Calculated properties

La2RhIn8 [P4/mmm], Ag-for-In substitution (site 2 of 3), 12.5% Ag by HSE06 (remark: doubtful: the average over energy may be far from the value at the Fermi level itself, and can even change the other way) → DOS within ~0.4 eV of EF 0.344 states/eV per atom
(100) Cd2SeTe surface [P4/nmm], 4.2 Å film by SCAN+rVV10 → electron affinity 4.08 eV
InBi [P4/nmm], Lu substituting for In, 25% Lu by PBEsol → unit cell dimension a 5.087 Å, c-axis lattice parameter 4.309 Å, avg. dopant–NN distance (12 neighbors) 3.430 Å, change in cell volume per atom -4.497 %
Ba2VS4 [P2_1/m], neutral S vacancy defect (site 2 of 3), 28-atom cell by HSE03 → total spin magnetic moment of the cell 6 Bohr magnetons, largest local magnetic moment (spin contribution) 1.642 Bohr magnetons
(100) Zn4O3S surface [I-42m], 7.2 Å film by vdW-DF2 → electron affinity 4.95 eV
ilmenite-type zinc metagermanate [R-3], Fe-for-Ge substitution, 1 in 8 by PBEsol (remark: doubtful) → ΔE_sub 1.87 eV
NbW2S3Te3 [Cm], 2D sheet, 3 layers by r2SCAN+rVV10 → DOS within ~0.2 eV of EF 0.386 states/eV per atom
AuCu6In [P-6m2] by PBEsol+D3 → DOS within ~0.4 eV of EF 0.274 states/eV per atom
Ta6S11Br [P31m], middle pair by r2SCAN+D3(BJ)-ATM → DOS within ~0.4 eV of EF 0.515 states/eV per atom
alabandite (manganese sulfide) by r²SCAN → magnetic moment 2.49 μ_B/atom
Ag5Al2 [R-3m], (10-11) surface, 10.0 Å film by r2SCAN+D3(BJ)-ATM (remark: doubtful: the cells may differ in a second way, such as a distortion that only some of them made, so their differences needn't come from the stated change) → work function φ 4.25 eV
HfPTe [C2/m], neutral Te vacancy defect, 30-atom cell by r²SCAN → mean radial shift ⟨Δr⟩ of the defect's first neighbours (negative if inward) 0.155 Å, max. displacement of host atoms 0.195 Å
NbWIrO9 [P3], neutral Nb self-interstitial, 36-atom cell, from the pure elements by r2SCAN+SOC (remark: doubtful: it includes the strain energy of another functional's geometry) → E_form -9.40 eV
Ti2N2S [Cmc2_1] by optB88-vdW (remark: doubtful: it includes the strain energy of another functional's geometry) → E_f -1.48 eV per atom
CsSnS3, thin (110)-oriented layer, about 7 Å thick by HISS → computed minimum direct band gap 3.573 eV
(100) IrNi4 surface [I4/m], 8.4 Å film by PBEsol → mean distance to the closest neighbouring atom 2.421 Å, separation of the film's two opposite outermost atomic planes 7.511 Å, closest atom–atom distance 2.365 Å